DFT results

## hydroxylated (-111) surface of monoclinic HfO2 (2.3 terminal OH/nm², 2.3 bridging OH/nm², 2.3 H2O/nm²), surface O atom (bonded to O and 3 Hf; 2.5 Å below the adsorbate-free surface's top heavy atom; one of 2 alike) beside reacted XeF2 (split into Xe (with no bond to the surface) and 2 × F (on Hf)), adsorbate coverage of 0.76 per nm²
r2SCAN on r2SCAN+rVV10 geometries results
remark: other products may be lower
initial-state Bader charge of O (no core hole): -0.69 e
difference between the highest and lowest initial-state O 1s shifts of like atoms: 0.28 eV

## antiferrodistortive O3SrTi, Os_Ti, in the q = +4 charge state
r²SCAN results
6-atom average of the O net atomic charge (Bader) at 1.9 Å from the defect center: -1.05 e
8-atom average of the Sr net atomic charge (Bader) at 3.5 Å from the defect center: 1.64 e
net Bader charge of one titanium atom located 4.0 Å from the centre of the defect: 2.29 e
net Bader charge of one oxygen atom located 4.2 Å from the centre of the defect: -1.28 e
net Bader charge of one oxygen atom located 4.3 Å from the centre of the defect: -1.28 e
net Bader charge of one titanium atom located 5.5 Å from the centre of the defect: 2.31 e

## bare Pt(111), O atom (bonded to H, and to 2 Pt of the surface) of intact adsorbed OH, coverage 0.94 per nm²
r2SCAN on r2SCAN+rVV10 geometries results
initial-state Bader charge of O (no core hole): -0.99 e
Bader charge of O with the core hole (hole charge included): -0.79 e
adsorbate Bader electron gain in the core-hole state (overstates charge transfer): 0.61

## m-O2Zr, Tc_Zr, in the q = +3 charge state
r²SCAN results
2-atom average of the O net atomic charge (Bader) at 1.8 Å from the defect center: -0.95 e
2-atom average of the O net atomic charge (Bader) at 1.9 Å from the defect center: -1.08 e
net Bader charge of one oxygen atom located 2.0 Å from the centre of the defect: -1.13 e
net Bader charge of one oxygen atom located 2.2 Å from the centre of the defect: -1.23 e
net Bader charge of one oxygen atom located 2.3 Å from the centre of the defect: -1.27 e
net Bader charge of one zirconium atom located 3.4 Å from the centre of the defect: 2.67 e

## amorphous InGaZnO4 surface at a coverage of 6.9 OH per nm², O atom (in C2H6AlO; bonded to H and Al; accepting an H bond from O) of the adsorbed product of the step O-AlEt2* + H2O → O-AlEt(OH)* + C2H6 (earlier: AlEt3 monomer binds at O-H and loses Et as C2H6), adsorbate coverage of 0.86 per nm²
r2SCAN on r2SCAN+rVV10 geometries results
remark: one small patch, and a learned potential made the glass; the surface is metastable, as it has a lower form; the product may have lower forms
initial-state Bader charge of O (no core hole): -1.46 e
Bader charge of O with the core hole (hole charge included): -0.87 e
adsorbate Bader electron gain in the core-hole state (overstates charge transfer): 0.15

## HfSiO4 (I41/amd), P on Si's site, charge -1
r²SCAN results
2-atom average of the O net atomic charge (Bader) at 3.2 Å from the defect center: -1.46 e
net Bader charge of one hafnium atom located 3.4 Å from the centre of the defect: 2.71 e
net Bader charge of one oxygen atom located 3.4 Å from the centre of the defect: -1.48 e
3-atom average of the O net atomic charge (Bader) at 3.5 Å from the defect center: -1.48 e
net Bader charge of one hafnium atom located 4.1 Å from the centre of the defect: 2.68 e
net Bader charge of one oxygen atom located 4.5 Å from the centre of the defect: -1.45 e

## OH-terminated α-cristobalite SiO2(101) bearing 4.9 single Si–OH groups per square nanometer, surface O atom (bonded to Si; accepting an H bond from F; 0.1 Å above the adsorbate-free surface's top heavy atom) beside reacted atomic F (turned into HF (with H from the slab, with no bond to the surface)), adsorbate coverage of 0.61 per nm²
r2SCAN on r2SCAN+rVV10 geometries results
remark: other products may be lower
initial-state Bader charge of O (no core hole): -0.86 e
on-site spin magnetic moment μs of O (ground state, no core hole): 0.70 Bohr magnetons

## pristine surface of amorphous Al2O3, surface O atom (bonded to 2 Al, and to B of the adsorbate; 0.2 Å above the adsorbate-free surface's top heavy atom; one of 2 alike) beside reacted BCl3 (split into BCl2 (on Al and O) and Cl (on Al)), adsorbate coverage of 0.90 per nm²
r2SCAN on r2SCAN+rVV10 geometries results
remark: one small patch, and a learned potential made the glass; other products may be lower
initial-state Bader charge of O (no core hole): -1.64 e
Bader charge of O with the core hole (hole charge included): -0.94 e
difference between the highest and lowest initial-state O 1s shifts of like atoms: 0.07 eV

## β-Ga2O3 (No. 12), Ga_i–Mg_Ga complex, Ga site (6 × O, 1.94–2.08 Å), q = 0
r²SCAN results
net Bader charge of one oxygen atom located 3.0 Å from the centre of the defect: -1.30 e
mean net Bader charge of 2 gallium atoms located 3.1 Å from the center of the defect (algebraically lower of 2 site types there): 1.89 e
Bader charge on a single Ga atom at 3.1 Å from the defect centre, the higher of 2 distinct values there: 2.00 e
net Bader charge of one gallium atom located 3.2 Å from the centre of the defect: 2.00 e
net Bader charge of one gallium atom located 3.3 Å from the centre of the defect: 1.98 e
net Bader charge of one oxygen atom located 4.3 Å from the centre of the defect: -1.31 e

## In0.5Ga0.5As(110) (clean surface), O atom (in O2; bonded to O, and to Ga of the surface) of reacted O3 (split into O2 (on As and Ga) and O (on As and Ga)), adsorbate coverage of 0.69 per nm²
r2SCAN on r2SCAN+rVV10 geometries results
remark: the alloy is an ordered stand-in; other products may be lower
initial-state Bader charge of O (no core hole): -0.65 e

## hydroxylated bixbyite Y2O3(111), with 3.1 bridging OH per nm², O atom (in CH3O3S; bonded to S, and to Y of the surface; one of 3 alike) of the adsorbed product of the step OH* + MeSO3H → O3SMe* + H2O, coverage 0.52 per nm²
r2SCAN on r2SCAN+rVV10 geometries results
remark: the product may have lower forms
initial-state Bader charge of O (no core hole): -1.39 e
Bader charge of O with the core hole (hole charge included): -0.78 e
adsorbate Bader electron gain in the core-hole state (overstates charge transfer): 0.12
difference between the highest and lowest initial-state O 1s shifts of like atoms: 0.10 eV

## bare diamond(100), with symmetric dimers (2×1), O atom (bonded to Mo, and to C of the surface) of intact adsorbed MoO2Cl2, coverage 0.99 per nm²
r2SCAN on r2SCAN+rVV10 geometries results
remark: partly dissociated, with a bond stretched by over 18%
initial-state Bader charge of O (no core hole): -1.07 e
Bader charge of O with the core hole (hole charge included): -0.67 e
adsorbate Bader electron gain in the core-hole state (overstates charge transfer): 0.40

## La2O3(0001) (hexagonal phase, clean surface), surface O atom (bonded to O and 3 La; 1.4 Å below the adsorbate-free surface's top heavy atom) beside reacted SF6 (split into F4S (on La) and 2 × F (on La)), adsorbate coverage of 0.83 per nm²
r2SCAN on r2SCAN+rVV10 geometries results
remark: other products may be lower; a little less sure, as it converged slowly
Bader charge of O with the core hole (hole charge included): -0.46 e

## amorphous Al2O3 film with W(110) top and bottom electrodes and 6.2 × 10¹⁴ cm⁻² of extra oxygen, O atom (bonded to 3 Al at 1.82 to 1.88 Å; 2.8 Å from the defect's centre; 3.3 Å into the amorphous Al2O3 from the electrode's outer plane) at interstitial O (1.3 Å outside the electrode's outer plane) in a stack
r²SCAN results
remark: one small model of the interface; the stack has a lower, rebuilt form
ground-state atoms-in-molecules (AIM) charge on O: -1.71 e
core-hole-induced increase in on-site electron occupation for bands within about 1 eV of EF: 0.00

## zircon (O4SiZr), V_Zr–P_Si complex, charge -3, atom: O with 1 P at 1.50 Å and 1 Zr at 2.10 Å, 1.5 Å from the defect
r²SCAN results
ground-state partial charge on oxygen from Bader analysis: -1.47 e
shift in the QTAIM atomic charge of O from its value in the defect-free crystal: 0.01 e

## AlN, O_N–Hf_Al complex, charge 0, atom: O with 3 Al at 1.79 to 2.03 Å and 1 Hf at 2.11 Å, part of the defect
r²SCAN results
ground-state partial charge on oxygen from Bader analysis: -1.67 e

## Pt(111)/a-ZrO2/Pt(111), O atom (bonded to 4 Zr at 2.07 to 2.43 Å; 3.7 Å into the amorphous ZrO2 from the electrode's outer plane) in a stack
r²SCAN results
remark: one small model of the interface
ground-state atoms-in-molecules (AIM) charge on O: -1.37 e
core-hole-induced increase in on-site electron occupation for bands within about 1 eV of EF: 0.00

## MgO, V_Mg–Sc_Mg complex, charge -1, atom: O with 4 Mg at 2.00 to 2.11 Å and 1 Sc at 2.03 Å, 2.0 Å from the defect
r²SCAN results
ground-state partial charge on oxygen from Bader analysis: -1.55 e
shift in the QTAIM atomic charge of O from its value in the defect-free crystal: 0.12 e

## ordered Hf0.5Zr0.5O2 (No. 7), Y_Zr–C_O complex, polar orthorhombic phase, Hf and Zr in alternate (001) planes, charge -1, on the O site with 2 Hf at 2.13 to 2.25 Å and 2 Zr at 2.13 to 2.26 Å, atom: O with 1 Hf at 2.05 Å, 1 Zr at 2.08 Å and 1 Y at 2.21 Å, 2.2 Å from the defect
r²SCAN results
ground-state partial charge on oxygen from Bader analysis: -1.33 e
shift in the QTAIM atomic charge of O from its value in the defect-free crystal: -0.01 e

## TiN(100) (clean surface), O atom (in C5O5W; bonded to C) of the adsorbed product of the step W(CO)6 → W(CO)5* + CO*, adsorbate coverage of 0.86 per nm²
r2SCAN on r2SCAN+rVV10 geometries results
remark: the program warned about the relaxation's electronic state; the product may have lower forms; a charge-transfer final state, so the main line may lie higher
Bader charge of O with the core hole (hole charge included): -0.73 e
adsorbate Bader electron gain in the core-hole state (overstates charge transfer): 0.75

## OZn, Ga_Zn–Cu_Zn complex, charge 0, atom: O with 1 Ga at 1.83 Å, 2 Zn at 1.97 Å and 1 Cu at 2.38 Å, 1.8 Å from the defect
r²SCAN results
ground-state partial charge on oxygen from Bader analysis: -1.27 e
shift in the QTAIM atomic charge of O from its value in the defect-free crystal: 0.00 e

## added oxygen atom in amorphous Ni50Ta50, one cell, deepest site, nearby atoms: Ta (2.06, 2.10, 2.18, 2.20, 2.31 Å)
r²SCAN results
remark: a most stable site has a host atom moved to another place, and a lower one may have been missed; a learned potential made the glass
O net atomic charge (Bader partitioning): -1.35 e
approximate partial molar volume of oxygen (per atom): 3.9 Å3
Δr_max over all host atoms (found for Ni): 4.26 angstrom

## OH- and H-passivated Si(100)-2×1 (one of each per dimer, OH lining one side of the row and H the other), surface O atom (bonded to H, and to Ti of the adsorbate; accepting an H bond from O; 0.8 Å above the adsorbate-free surface's top heavy atom) beside reacted Ti(OMe)4 (turned into C4H13O5Ti (with OH from the slab, on Si)), adsorbate coverage of 0.85 per nm²
r2SCAN on r2SCAN+rVV10 geometries results
remark: the surface is metastable, as it has a lower form; other products may be lower
initial-state Bader charge of O (no core hole): -1.26 e
Bader charge of O with the core hole (hole charge included): -0.82 e

## cubic Sc2O3 (Ia-3), F on O's site next to Zr on Sc's site, charge 0, on the Sc site with 6 O at 2.08 to 2.16 Å, atom: O with 3 Sc at 2.13 to 2.17 Å, 1 Zr at 2.15 Å and 1 F at 2.76 Å, 2.2 Å from the defect
r²SCAN results
ground-state partial charge on oxygen from Bader analysis: -1.40 e
shift in the QTAIM atomic charge of O from its value in the defect-free crystal: -0.02 e

## surface-hydroxylated anatase TiO2(001) (4.7 OH_t/nm²), O atom (in C2H7O3Ti; bonded to C and Ti) of the adsorbed product of the step O-Ti(OMe)3* + H2O → O-Ti(OH)(OMe)2* + MeOH (earlier: Ti(OMe)4 monomer binds at O-H and loses OMe as MeOH), adsorbate coverage of 0.78 per nm²
r2SCAN on r2SCAN+rVV10 geometries results
remark: the real surface's full reconstruction is left out; the product may have lower forms
initial-state Bader charge of O (no core hole): -1.12 e
Bader charge of O with the core hole (hole charge included): -0.68 e
adsorbate Bader electron gain in the core-hole state (overstates charge transfer): 0.27

## amorphous SiO2 between Ru(0001) electrodes with 1.1 more O per nm², added O atom (bonded to 4 Ru at 1.91 to 1.93 Å; 3.5 Å into the electrode from the electrode's outer plane) at interstitial O (3.5 Å into the electrode from the electrode's outer plane) in a stack
r²SCAN results
remark: one small model of the interface
ground-state atoms-in-molecules (AIM) charge on O: -0.98 e

## hydroxylated cubic bixbyite In2O3(111) (3.4 bridging OH/nm²), O atom (in CH3O; bonded to C, and to 2 In of the surface) of the adsorbed product of the step OH* + MeOH → OMe* + H2O, adsorbate coverage of 0.56 per nm²
r2SCAN on r2SCAN+rVV10 geometries results
remark: the product may have lower forms
initial-state Bader charge of O (no core hole): -1.23 e
Bader charge of O with the core hole (hole charge included): -0.73 e
adsorbate Bader electron gain in the core-hole state (overstates charge transfer): 0.29

## bare Ir(111), O atom (bonded to C; O-C 1.18 Å; one of 4 alike) of intact adsorbed dicobalt hexacarbonyl tert-butylacetylene, coverage 0.63 per nm²
r2SCAN on r2SCAN+rVV10 geometries results
remark: partly dissociated, with a bond stretched by over 18%; at best metastable, as a reacted form is lower
initial-state Bader charge of O (no core hole): -1.14 e
Bader charge of O with the core hole (hole charge included): -0.74 e
adsorbate Bader electron gain in the core-hole state (overstates charge transfer): 0.87
difference between the highest and lowest initial-state O 1s shifts of like atoms: 0.22 eV

## TiN(111)/orthorhombic Hf0.5Zr0.5O2/TiN(111) stack with 5.6 additional O atoms per nm², O atom (bonded to 2 Hf at 2.12 to 2.23 Å and 2 Zr at 2.14 to 2.18 Å; 2.8 Å from the defect's centre; 4.2 Å into the orthorhombic Hf0.5Zr0.5O2 from the electrode's outer plane that the polarization points towards) at interstitial N (1.5 Å outside the electrode's outer plane that the polarization points towards) in a stack
r²SCAN results
remark: one small model of the interface; the oxide has a head-to-head domain wall; includes a wider rearrangement of the stack
ground-state atoms-in-molecules (AIM) charge on O: -1.35 e

## clean Mo(110), O atom (bonded to W, and to 3 Mo of the surface) of intact adsorbed WOCl4, adsorbate coverage of 0.89 per nm²
r2SCAN on r2SCAN+rVV10 geometries results
remark: partly dissociated, with a bond stretched by over 18%; at best metastable, as a reacted form is lower
initial-state Bader charge of O (no core hole): -1.14 e
Bader charge of O with the core hole (hole charge included): -0.78 e
adsorbate Bader electron gain in the core-hole state (overstates charge transfer): 0.75